| formula | system | method | remark | result |
|---|---|---|---|---|
| Mo1 Re1 S3 Se1 | isolated sheet, uniaxial Δa/a$_0$ = +1.5%, with a the shortest lattice vector | GGA-PBEsol | doubtful | electron work function 4.6 eV |
| trogtalite (cobalt diselenide) | - | revTPSS | - | average DOS within approximately ±0.4 eV of the Fermi level 0.467 states/eV per atom; spin polarisation near the Fermi level 25.36 %; maximum local spin moment 0.794 μB |